Simulation summary

formula; space group; case; functional; remark; result
C10H6N2Se2; P-1, triclinic; -; r²SCAN+D3(BJ); -; "density 2.050 g/cm³; mean distance to the nearest neighbour 1.239 Å; lattice constant b 8.458 Å; lattice constant c 8.558 Å; mean distance from the Se site to its first shell of neighbours 1.856 Å"
MgZnGeO4; Cm, monoclinic; same cell size and shape as MgZnHfO4; r2SCAN meta-GGA; doubtful: a control may not isolate what it is meant to, or may not be quite as described; theoretical smallest direct gap 1.785 eV